{"compound": "an isolated pair of neutral Zn and Pd atoms", "system": "lowest electronic state found, spin-unrestricted", "method": "scalar-relativistic r2SCAN", "remark": "spin-contaminated, so the true ground state's may differ", "net number of unpaired spins (0.3 Å apart)": 0.00}